Simulation summary

1. LuAsO4 (I41/amd), (101) surface, ending in Lu over 2 O, from the bulk band edges: r²SCAN electron affinity 1.65 eV
2. Pu<sub>3</sub>TeBr<sub>7</sub> (P3m1): r²SCAN+rVV10 vacuum level difference between the two sides of the monolayer 0.38 eV, single-layer total magnetization 15 μB per formula unit, layer thickness z<sub>max</sub> − z<sub>min</sub> from atomic coordinates 3.48 Å, single-layer strain on separation from the parent crystal 0.5 %, interlayer d-spacing of the bulk 6.41 Å, min. interlayer contact length 3.93 Å
3. ABW-type RbAlSiO<sub>4</sub>, Mn<sub>Al</sub>: r²SCAN with HSE06 band edges E<sub>ZPL</sub> (hole capture, initial charge -1) 3.66 eV, structural relaxation energy after a defect of charge -1 captures a hole 1.65 eV, mean energy of the phonons coupled to hole capture by a centre of charge -1 67 meV, classical barrier height E<sub>b</sub> for nonradiative h⁺ capture at q = -1 0.61 eV, vertical emission energy for radiative hole capture by the -1 state 2.01 eV, emission linewidth at room temperature for hole capture by the -1 charge state 0.85 eV
4. BaSi<sub>4</sub>O<sub>9</sub> (P321), N<sub>O</sub>, 6g site at (0.11, 0.79, 0.33): r²SCAN with HSE06 band edges (remark: further charges may be stable) emission bandwidth at room temperature for electron capture by a center of charge 0 0.88 eV
5. monoclinic HfO2 (P21/c), Sr on Hf's site: r²SCAN (remark: the host may rearrange around Sr_Hf(+2); the host may rearrange around Sr_Hf(+1)) (+/2+) charge transition level above the VBM -0.19 eV
6. LaV0.5Pd0.5O3 (Pnma), random alloy: r²SCAN+U alloy mixing energy E<sub>mix</sub> -27.8 meV/atom, solid-solution interaction parameter W -0.555 eV per shared site, net spin magnetization 0.00 μB per atom, crystallographic density D<sub>x</sub> 6.50 g/cm3, relative volume deviation from Vegard's law 7.8 %
7. HfZrO<sub>4</sub> (P2<sub>1</sub>), H<sub>i</sub>: HSE (remark: further charges may be stable) (-/+) charge transition level above the VBM 4.02 eV, (-/+) charge transition level below the CBM 1.72 eV
8. C<sub>8</sub>H<sub>13</sub>CdCl<sub>2</sub>N<sub>5</sub>O<sub>4</sub> (P-1), V<sub>Cl</sub>, 2i position, fractional coordinates 0.49, 0.65, 0.1: HSE (-/+) charge transition level above the VBM 3.04 eV, (-/+) charge transition level below the CBM 1.41 eV